Compound & Symmetry & System & Functional & Remark & Valence band maximum below the vacuum level [eV] \\
\hline
InGaSe2 & P-3m1 & sheet, 3 layers & PBEsol+D3(BJ) & doubtful & 5.39 \\
MgSb2Si(010) surface & Pna21 & 13.5 Å slab & PBE+D3(BJ) & - & 4.74 \\